Computed values

We ran MACE-MPA-0+D3(BJ) (machine-learned potential) on YAlO3 in Pnma and found that its total-energy difference E − E_Pm3̄m is -116.5 meV per atom.
When Zr₂Pd₅Zn₅ intermetallic in Cm is calculated with PBE, the mean atomic volume is 16.5 A^3/atom.
When PbSi₃C₄ in P3m1 (-0.75% axial strain in the [112̄0] direction) is calculated with GFN1-xTB (tight binding), the mean atomic volume is 12.6 A^3/atom.
We ran LDA on the scandium gallium nitride Sc₅Ga₂N₇ in C2/m and found that its hole effective mass (harmonic mean over directions) is 0.417 m_e.
When HfZr2TiO8 in Cmm2 (+2.4% biaxial strain in the (001) plane) is calculated with r2SCAN, the calculated direct band gap is 2.984 eV.
We ran GLLB-SC on the tantalum niobium oxide Ta₃NbO₁₀ in Pmm2 (biaxially strained by +1.5% in the (001) plane) and found that its conduction-band effective mass is 0.77 m_e.
When the indium gallium phosphide InGa₂P₃ in Imm2 (at a pressure of 8 GPa) is calculated with PET-OMAD-S (machine-learned potential), the mean atomic volume is 19.9 A^3/atom.
We ran PBE on the calcium gallium phosphide CaGa₂P₂ in P6₃/mmc (biaxially strained by +0.8% in the (0001) plane) and found that its lowest optical-branch frequency at the BZ center (negative for an imaginary mode) is 55.96 cm⁻¹.
When Nb₇Co₆ μ phase (-0.5% axial strain in the [0001] direction) is calculated with PBEsol, the mean atomic volume is 13.8 A^3/atom.
We ran PBE on Li7AgO4 in P-43m and found that its lowest optical-branch frequency at the BZ center (negative for an imaginary mode) is -73.09 cm⁻¹, its direction-averaged optical dielectric constant is 3.591, its orientationally averaged refractive index in the long-wavelength limit is 1.895 and its refractive index difference ne − no is 0.000.
When TiGeO₄ in P4̄2₁m is calculated with PBEsol, the calculated band gap is 1.44 eV.
When the cesium chromium fluoride Cs₃CrF₆ in Fm3̄m is calculated with r2SCAN, the magnetic moment is 0.30 Bohr magnetons per atom.
When the ruthenium cobalt nickel silicide RuCoNiSi₆ in P3m1 ((0001) in-plane biaxial strain of +1.5%, no out-of-plane cell relaxation) is calculated with PBEsol, the electronic density of states near the Fermi level (within about 0.2 eV) is 0.346 states/eV per atom.
Measurements on CaC2 (C11, I4/mmm) find a formation enthalpy of -59.8 kJ/mol, or -0.207 eV/atom (298 K). When monoclinic CaC₂-II is calculated with PBEsol, the enthalpy of formation is 0.06 eV atom⁻¹.
We ran PET-OMat-S (machine-learned potential) on Sn₂CTe₆ in C222 (at a pressure of 3 GPa) and found that its mean atomic volume is 39.3 A^3/atom.
When LiNi₄Au₂Cd intermetallic in Pmmm (at the lattice parameters of LiPt₄Au₂Cd) is calculated with PBE (remark: doubtful), the electronic density of states near the Fermi level (within about 0.2 eV) is 1.195 states/eV per atom.
We ran GFN1-xTB (tight binding) on the tantalum tungsten molybdenum sulfide TaW₂MoS₈ in P6̄m2 (biaxially strained by +1% in the (0001) plane) and found that its electronic density of states near the Fermi level (within about 0.4 eV) is 0.241 states/eV per atom, its strain energy per atom is 2.304 meV per atom and its average in-plane normal stress (+ tensile, − compressive) is 2.076 GPa.
When SnGeSi₄N₈ in Pm (biaxially strained by -3% in the (001) plane) is calculated with GFN1-xTB (tight binding) (remark: doubtful), the conduction-band effective mass is 1.63 m_e.
When the cesium silver scandium chloride Cs₂AgScCl₆ in P4/mmm is calculated with r2SCAN, the calculated band gap is 0.00 eV.
We ran GFN1-xTB (tight binding) on GeSi2 in P-3m1 and found that its elastic tensor component C44 is 36.83 GPa.
When TiNbGeSi₃ in C2 is calculated with SevenNet-0 (machine-learned potential), the B0 is 140 GPa.
We ran PBEsol on YFe₅ intermetallic in P6/mmm ((0001) in-plane biaxial strain of -3%, no out-of-plane cell relaxation) (remark: doubtful) and found that its strain energy per atom is 28.67 meV per atom.
When SrHfBi2Sb4 in P4/mmm (+1% biaxial strain in the (001) plane) is calculated with PBE, the calculated band gap is 0.00 eV.
When the zinc selenide ZnSe in P6₃/mmc is calculated with SevenNet-l3i5 (machine-learned potential), the energy relative to zinc blende is 307.6 meV per atom.